amorphous In-Ga-Zn oxide (In:Ga:Zn = 1:2:1), O atom (bonded to 2 Ga and 1 Zn at 1.82 to 2.01 Å), defect-free, quenched sample 1
functional: r²SCAN with semicore states
remark: such values missed their lab check; a learned potential made the glass
oxygen-17 quadrupolar coupling C_Q: 4.91 MHz

gaseous Mo(CO)4(N2)⁻, doublet, anion of: tetracarbonyl(dinitrogen)molybdenum
functional: ωB97X-D3(BJ)
q_Hirshfeld(Mo): 0.11 e
lowest CO ligand charge (Hirshfeld): -0.28 e
highest Hirshfeld charge on any carbonyl ligand: -0.24 e
Hirshfeld charge on the dinitrogen ligand: -0.11 e
Hirshfeld spin population on the Mo atom: 0.37
min. Hirshfeld spin pop., single carbonyl ligand: -0.03

beta-Si3N4 (P63/m), Cr on Si's site, net spin 2 μB at charge 0 and 3 μB at charge -1
functional: DD-r²SCAN + one-dimensional multiphonon theory with HSE06 coupling
remark: from an extrapolated curve; other routes probably dominate; depends on where the coupling is taken; such values missed their lab check badly, and real capture can be far faster
direct non-radiative multiphonon capture cross-section for holes at 300 K, defect initially in charge state -1: 7.2e-23 cm²

4H-SiC(000-1) with bilayer-height steps and H termination away from the reaction site, reaction NH3(g) → NH2* + H* (dissociative adsorption; NH2 goes to the Si atom and H to the C atom) at an atom of a step's edge and a top atom bonded to it (bare Si and bare C), 2.62 nm² slab cell
functional: ωB97M-V//r²SCAN+rVV10
remark: r2SCAN+rVV10 missed its lab check on barriers
surface reaction barrier from the adsorbed reactant, E_act: 0.66 eV
ΔE‡ measured from the infinitely separated reactants: -0.83 eV
activation energy of the reverse reaction: 2.60 eV

gaseous TaMe3⁻, doublet, anion of: trimethyltantalum
functional: ωB97X-D3(BJ)
remark: a ground state's spin is unsure
E_ZPE: 2.704 eV

bilayer of MoSSe (S-Mo-Se from the bottom) on MoSe2 midway between AbA BaB and AbA CbC stacking, stacking order: bottom → top, anions: uppercase, in-plane lattices: strained to match
functional: r²SCAN+rVV10
remark: not checked against measurements
relative energy with respect to AbA BaB stacking: 20.41 meV per unit cell
interlayer spacing d (between the facing atomic planes): 3.290 Å
electrostatic potential of the top vacuum region relative to the bottom one: 645.7 mV

amorphous In2O3, O atom (bonded to 5 In; to 4 In without the defect; 3.98 Å from the defect) at interstitial H (charge +1; as a hydroxyl; nearest metals In at 2.6 Å, In at 2.6 Å, In at 2.9 Å, In at 3.0 Å and In at 3.2 Å)
functional: HSE06 on r²SCAN geometries
remark: such values missed their lab check; a learned potential made the glass
oxygen-17 quadrupolar coupling C_Q: -2.06 MHz

wurtzite ZnO with Li on 8.33% of the cation sites and Ga on 8.33% of the cation sites, stress-free, one quasi-random Zn40Li4Ga4O48 cell, lowest unconstrained path found for polarization reversal in 48 formula units
functional: r²SCAN
remark: not checked against measurements
ferroelectric switching energy barrier: 48.8 meV per formula unit

a-InGaZnO (In:Ga:Zn = 3:1:1), O atom (neighbours Ga at 1.87 Å (which has 4 O), Zn at 1.92 Å (4 O), In at 2.10 Å (5 O), Zn at 2.31 Å (4 O)), quenched sample no. 3, free of defects, convolved with a 1 eV broadening function, energies calibrated on the observed peak of ZnO
functional: LAK with a full core hole on r²SCAN geometries
remark: not checked against measurements; a learned potential made the glass
O K-edge absorption cross section at the 1st of 3 peaks: 1.24 Mb
X-ray absorption cross-section σ at the 2nd of 3 O K-edge peaks: 0.89 Mb
O K-edge XANES peak cross-section (peak 3 of 3): 0.44 Mb

reaction HCl* + O* → OH* + Cl* on Mo/Si-terminated tetragonal MoSi2(110)
functional: harmonic transition-state theory on RPBE//rev-vdW-DF2
remark: the saddle has no imaginary mode on a rigid slab
base-10 logarithm of the per-site forward rate constant in s⁻¹ at 200 °C and unit coverages: 9.3
base-10 logarithm of the per-site forward rate constant in s⁻¹ at 300 °C and unit coverages: 9.7
base-10 logarithm of the per-site forward rate constant in s⁻¹ at 400 °C and unit coverages: 10.1
log₁₀(k_−1/s⁻¹), reverse step, per site with θ = 1 for each reacting adsorbate, T = 300 °C: 4.1

Cl at an interstitial site in amorphous In-Ga-Zn oxide (In:Ga:Zn = 4:1:1 at. ratio), charge -1, as a chloride ion, with Cl bonded to Zn at 2.31 Å, Zn at 2.52 Å, In at 2.63 Å
functional: r²SCAN
remark: a learned potential made the glass
largest harmonic vibrational wavenumber with only the defect atoms free to move: 238 cm-1
Bader charge q_Bader of that Cl: -0.64 e

m-HfO2 (P21/c) with Zr on 50% of cation sites, arranged so the dopants fill neighbouring cation planes in turn, the planes normal to the polar phase's b axis, Hf16Zr16O64 cell at its equilibrium lattice parameters
functional: PBEsol
shortest edge length of the pseudo-cubic unit cell: 5.112 Å
intermediate axis length of the pseudocubic unit cell: 5.193 Å
longest pseudocubic lattice parameter: 5.283 Å

monoclinic HfO2(001) on amorphous SiO2, interstitial H (charge +1; 6.7 Å into the amorphous SiO2 from the interface; nearest its centre are H at 0.0 Å, O at 1.0 Å and O at 2.3 Å) in a stack
functional: PBEsol on HSE06 geometries
remark: atoms' shifts narrowly missed their lab check; one small model of the interface
initial-state contribution to the defect-induced O 1s binding-energy shift of an atom 2.9 Å from the defect's center: 1.23 eV
initial-state contribution to the defect-induced Si 2p binding-energy shift of an atom 3.0 Å from the defect's center: 0.96 eV
defect-induced ΔEB(O 1s) (initial state, one atom 3.2 Å from the defect center, lower of 2 distinct values there): 0.64 eV
defect-induced chemical shift of the oxygen 1s binding energy (initial state, one atom, higher-valued of 2 environments at 3.2 Å from the defect centre): 0.72 eV
defect-induced Si 2p core-level binding energy shift (initial-state approximation, mean of 2 atoms at 3.5 Å from the defect centre): 0.77 eV
defect-induced O 1s core-level binding energy shift (initial-state approximation, mean of 2 atoms at 3.5 Å from the defect centre): 1.34 eV

a-WO3 with 4.1 OH/nm² (W native oxide model), reaction OH* + aniline → NHPh* + H2O, lateral cell area: 1.46 nm²
functional: optB88-vdW//r²SCAN+rVV10
remark: r2SCAN+rVV10 missed its lab check on barriers; from a constrained structure, not a true saddle; one patch of a glass that a learned potential made
ETS − EIS, with the adsorbed state as initial state (IS): 1.77 eV
transition-state level, with the zero of energy at the separated reactants: 0.58 eV

Si(001)-2x1:Br, reaction H2(g) + Br* → H* + HBr(g) (exchange with a surface group; the two bonds swap partners) at a surface Si atom, 2.36 nm² slab cell
functional: HSE06-D3(BJ)//r²SCAN+rVV10
remark: not checked against measurements
surface reaction barrier from the adsorbed reactant, E_act: 1.98 eV
ΔE‡ measured from the infinitely separated reactants: 1.93 eV
Ea,rev (from adsorbed products): 1.31 eV

the aqueous conversion of [Cd(OH)2(H2O)3] (distorted square pyramidal, singlet) to [Cd(OH)2(H2O)] (T-shaped, singlet), balanced by liquid water
functional: r²SCAN-D4/SMD//B3LYP-D4 with no outer waters
remark: not checked against measurements
change in standard Gibbs free energy at 25 °C: 2.8 kJ/mol

clean Cu(111), reaction Hf(NMe2)4 → Hf(NMe2)3* + NMe2* (Hf(NMe2)4 = tetrakis(dimethylamido)hafnium) at a full inhibitor layer of hexafluoroacetylacetone (enol) (bound by Hhfac → C5HO2F6* + ½ H2; 2.7 per nm²), at a gas pressure of 10 Pa, in a 1.48 nm² simulation cell
functional: transition-state theory on optB88-vdW//r²SCAN+rVV10
remark: not checked against measurements; from a constrained structure, not a true saddle; the inhibitors move aside, over an unknown barrier; with estimated vibrations
lg(k/s⁻¹) for the reaction starting from the adsorbed state, 250 °C: -9.2

wurtzite GaN (P63mc), vacancy of Ga next to a vacancy of N, net spin 1 μB at charge +1 and 0 μB at charge 0
functional: HISS
remark: such values missed their lab check
Franck–Condon energy EFC in final charge state +1, from the ground-state geometry of initial charge state 0: 0.71 eV
S (q = +1, from the q = 0 geometry): 16
effective harmonic phonon energy of the q = +1 potential energy curve in the +1/0 configuration coordinate diagram: 38 meV
Franck–Condon energy EFC in final charge state 0, from the ground-state geometry of initial charge state +1: 0.75 eV
S (q = 0, from the q = +1 geometry): 16
effective harmonic phonon energy of the q = 0 potential energy curve in the +1/0 configuration coordinate diagram: 41 meV

wurtzite Al0.75Sc0.25N co-doped with Zn (4.17% of cation sites) and Hf (4.17% of cation sites), fully relaxed, single Al32Sc12Hf2Zn2N48 SQS
functional: r²SCAN+rVV10
remark: not checked against measurements
a lattice parameter: 3.248 Å
unit-cell parameter c: 5.013 Å

elementary step AlCl2* + * → AlCl* + Cl* on Rh(211)
functional: RPBE//rev-vdW-DF2
remark: this method puts whole depositions too far uphill
ΔEr (each adsorbed species calculated separately): -0.59 eV

clean Pt(111), reaction C5H14NSi* + H2O → SiMe3(NMe2) + OH* at a full inhibitor layer of (dimethylamino)trimethylsilane (bound by SiMe3(NMe2) → SiC5H14N* + ½ H2; 1.8 per nm²), lateral cell area: 1.67 nm²
functional: r²SCAN+rVV10
remark: this method missed its lab check on layers' densities and losses
ETS − EIS, with the adsorbed state as initial state (IS): 1.49 eV
transition-state level, with the zero of energy at the separated reactants: 1.06 eV
reaction energy with the products still adsorbed, referenced to the separated reactants: 0.47 eV
reaction energy from the separated reactants to the separated products: 1.73 eV
by-product desorption energy: 1.25 eV

AlMe adsorbed on hydroxylated α-Al2O3(0001), with 15.3 bridging OH per nm², molecular adsorption, coverage 0.73 nm⁻²
functional: rev-vdW-DF2//r²SCAN+rVV10
remark: not checked against measurements; at best metastable, as a reacted form is lower in r2SCAN+rVV10; a bond of the surface opens
adsorption energy, negative when adsorption is favourable: -0.89 eV

(2×2)-O/Ru(0001) with 1/4 ML of O at hcp sites, reaction RuCp2 → C10H9Ru* + H* (dissociative adsorption), 1.01 nm² slab cell
functional: r²SCAN+rVV10
remark: this method missed its lab check on barriers
surface reaction barrier from the adsorbed reactant, E_act: 0.33 eV
ΔE‡ measured from the infinitely separated reactants: -0.76 eV
activation energy of the reverse reaction: 0.14 eV
energetic span of the reaction path (largest rise from any state to a later one): 0.33 eV

rutile TiO2 with 3 Ti replaced by Sn in a supercell of 8 formula units, single quasi-random cell, stress σ = 0, SG C2, a ≤ b (ideal rutile axes)
functional: PBEsol
remark: the same calculation in r2SCAN+rVV10 missed its lab check; functionals give different space groups; the cell is polar, so this may be a frozen ferroelectric's response; undoped rutile TiO2 comes out much too soft
soft-mode frequency along the a axis: 186 cm-1
soft-mode wavenumber along b: 186 cm-1
soft-mode wavenumber along c: 131 cm-1
Δε_soft/ε_ion along a: 0.20
fractional soft-mode contribution to ε_ion along b: 0.20
proportion of the ionic dielectric response along c arising from the soft phonon: 0.11